First-principles data

Calculations on *Ti(NH3)Cl → *Ti(NH3) + *Cl on the N/Ti-terminated TiN(100) facet with r²SCAN+rVV10//rev-vdW-DF2 (remark: the same calculation in rev-vdW-DF2 missed its lab check; the top lies below the separated reactants or products) yield an E_TS − E_IS, with the adsorbed reactant as initial state of 0.98 eV.

Calculations on the surface reaction CH3CHC(O)CCHCHC_ads → CH3CC(O)CCHCHC_ads + H_ads on single-crystal Ir(111) with rev-vdW-DF2 (remark: this method missed its lab check) yield an E_TS − E_IS, with the adsorbed reactant as initial state of 0.51 eV.

With RPBE//rev-vdW-DF2, we obtain for *CHC → *C2 + *H on the Al/Co-terminated CoAl(110) facet an E_TS − E_IS, with the adsorbed reactant as initial state of 1.34 eV.

Calculations on Al(Me-amd)(CH3)2* → Al(CH3)2* + Me-amd* on Al/Sc-terminated Al3Sc(111) (Me-amd: N,N'-dimethylacetamidinate) with optB88-vdW//rev-vdW-DF2 (remark: the same calculation in rev-vdW-DF2 missed its lab check) yield an E_TS − E_IS, with the adsorbed reactant as initial state of 0.45 eV and a transition-state energy relative to the gas-phase reactant of -0.95 eV.

With r²SCAN+rVV10//rev-vdW-DF2, we obtain for the reaction Si2H6* → SiH3SiH2* + H* on Mo(110) precovered with 10.7 Si per nm² (1.12 nm² cell) (remark: the same calculation in rev-vdW-DF2 missed its lab check on clean surfaces' barriers) an E_TS − E_IS, with the adsorbed reactant as initial state of 0.11 eV, an activation energy of the reverse reaction from the separately adsorbed products of 1.47 eV and a transition-state energy relative to the gas-phase reactant of -0.29 eV.

Calculations on the reaction SiF2I2* → SiF2I* + I* on Ni/Si-terminated NiSi(111) with optB88-vdW//rev-vdW-DF2 (remark: the same calculation in rev-vdW-DF2 missed its lab check) yield an E_TS − E_IS, with the adsorbed reactant as initial state of 0.20 eV and a transition-state energy relative to the gas-phase reactant of -0.46 eV.

With rev-vdW-DF2, we obtain for the reaction Ru(EtCp)2* → Ru(EtCp)* + (EtCp)* on Ru(0001) (remark: this method missed its lab check; the path may rise further; only an estimate, as no saddle converged) an E_TS − E_IS, with the adsorbed reactant as initial state of 1.65 eV and a transition-state energy relative to the gas-phase reactant of 0.20 eV.

Calculations on the reaction Mo(PF3)4* → Mo(PF3)3* + PF3* on Si-terminated hexagonal MoSi2(10-11) with r²SCAN+rVV10//rev-vdW-DF2 (remark: the same calculation in rev-vdW-DF2 missed its lab check) yield an E_TS − E_IS, with the adsorbed reactant as initial state of 0.67 eV.

With r²SCAN+rVV10//rev-vdW-DF2, we obtain for the surface reaction CH3NH2* → CH3NH* + H* on the Si-terminated PtSi(011) surface (axes b < a < c) (remark: the same calculation in rev-vdW-DF2 missed its lab check) an E_TS − E_IS, with the adsorbed reactant as initial state of 0.97 eV and a transition-state energy relative to the gas-phase reactant of -0.79 eV.

With optB88-vdW//rev-vdW-DF2, we obtain for MoI_ads → Mo_ads + I_ads on Mo3Si(110), Si-terminated (remark: the same calculation in rev-vdW-DF2 missed its lab check) an E_TS − E_IS, with the adsorbed reactant as initial state of 0.91 eV.

Calculations on the reaction C2H5* → CH3* + CH2* on Ru/Si-terminated CsCl-type RuSi(110) with r²SCAN+rVV10//rev-vdW-DF2 (remark: the same calculation in rev-vdW-DF2 missed its lab check) yield an E_TS − E_IS, with the adsorbed reactant as initial state of 1.70 eV.

With optB88-vdW//rev-vdW-DF2, we obtain for the fragmentation of adsorbed Ti(CH2)Cl3 into TiCl3 and CH2 adspecies on Al-terminated Al3Ti(110) (remark: the same calculation in rev-vdW-DF2 missed its lab check) an E_TS − E_IS, with the adsorbed reactant as initial state of 0.68 eV.

Calculations on the reaction AlH(acac)* → AlH* + acac* on Al-terminated RuAl(100) (acac: acetylacetonate) with RPBE//rev-vdW-DF2 (remark: an earlier saddle may be higher; the saddle is mainly another motion than the bond's breaking) yield an E_TS − E_IS, with the adsorbed reactant as initial state of 1.24 eV.

Calculations on the reaction Al(CH3O)I2* → AlI2* + CH3O* on Al-terminated Al3Ta(110) with r²SCAN+rVV10//rev-vdW-DF2 (remark: the same calculation in rev-vdW-DF2 missed its lab check; a stray imaginary mode, so a lower structure may lie near) yield an E_TS − E_IS, with the adsorbed reactant as initial state of 1.02 eV and a transition-state energy relative to the gas-phase reactant of -2.24 eV.

With RPBE//rev-vdW-DF2, we obtain for the dissociation step C2(a) → 2 C(a) on RhAl(110) with an outermost layer of Al and Rh atoms (remark: only an estimate, as no saddle converged) an E_TS − E_IS, with the adsorbed reactant as initial state of 3.08 eV.

Calculations on the reaction Hf(N(CH3)2)2* → Hf(CH3NCH2)(N(CH3)2)* + H* on Si-terminated HfSi(210) (axes b < c < a) with optB88-vdW//rev-vdW-DF2 (remark: the same calculation in rev-vdW-DF2 missed its lab check; the barrier may be too low, as DFT didn't follow the whole path) yield an E_TS − E_IS, with the adsorbed reactant as initial state of 0.69 eV.

With r²SCAN+rVV10//rev-vdW-DF2, we obtain for the reaction TiCpCl2* → TiCpCl* + Cl* on Si-terminated C49-TiSi2(021) (axes a < c < b) (remark: the same calculation in rev-vdW-DF2 missed its lab check; the surface itself rearranges; a much lower path may exist) an E_TS − E_IS, with the adsorbed reactant as initial state of 1.01 eV.

With r²SCAN+rVV10//rev-vdW-DF2, we obtain for the loss of the CH3C(O)CHC(CH2)O ligand from Ni(CH3C(O)CHC(CH2)O)* to give Ni* + CH3C(O)CHC(CH2)O* on the Si termination of NiSi2(111) (remark: the same calculation in rev-vdW-DF2 missed its lab check; the saddle has no imaginary mode on a rigid slab; the surface itself rearranges; the barrier may be too low, as DFT didn't follow the whole path; an earlier saddle may be higher) an E_TS − E_IS, with the adsorbed reactant as initial state of 1.01 eV.

Calculations on the reaction CO2* → CO* + O* on Al/Ni-terminated NiAl(110) precovered with 4.3 CO per nm² (0.94 nm² cell) with RPBE//rev-vdW-DF2 (remark: the saddle is mainly another motion than the bond's breaking; the reactant is unbound in this method, so this means little) yield an E_TS − E_IS, with the adsorbed reactant as initial state of 0.39 eV.

With optB88-vdW//rev-vdW-DF2, we obtain for SiHBr_ads → SiBr_ads + H_ads on silicon-terminated NbSi2(10-12) (remark: the same calculation in rev-vdW-DF2 missed its lab check) an E_TS − E_IS, with the adsorbed reactant as initial state of 0.04 eV.

With r²SCAN+rVV10//rev-vdW-DF2, we obtain for the reaction SiHCH3* → CH3* + SiH* on Si-terminated IrSi(011) (axes b < a < c) (remark: the same calculation in rev-vdW-DF2 missed its lab check) an E_TS − E_IS, with the adsorbed reactant as initial state of 0.85 eV.

Calculations on the reaction CHCHCCHCHC* → CHCCHCHC* + CH* on Co(0001) with r²SCAN+rVV10//rev-vdW-DF2 (remark: the same calculation in rev-vdW-DF2 missed its lab check; its magnetic state may differ from rev-vdW-DF2's) yield an E_TS − E_IS, with the adsorbed reactant as initial state of 1.07 eV.

With optB88-vdW//rev-vdW-DF2, we obtain for the surface reaction CF3C(O)O_ads → CF3CO_ads + O_ads on single-crystal Rh(211) (remark: the same calculation in rev-vdW-DF2 missed its lab check) an E_TS − E_IS, with the adsorbed reactant as initial state of 1.28 eV.

With r²SCAN+rVV10//rev-vdW-DF2, we obtain for the reaction Al(N(CH3)2)3I* → Al(N(CH3)2)2I* + N(CH3)2* on Al-terminated θ-CuAl2(001) (remark: the same calculation in rev-vdW-DF2 missed its lab check; DFT didn't follow the whole path) an E_TS − E_IS, with the adsorbed reactant as initial state of 0.75 eV.